Calculated properties

Task: estimate the r²SCAN result for cubic VMo(211) (Fd3̄m).
Answer: work function 4.0 eV

Task: estimate the r²SCAN result for orthorhombic Cr₃CAs (Cmcm).
Answer: modulus of rigidity (G) 82 GPa and elastic modulus 197 GPa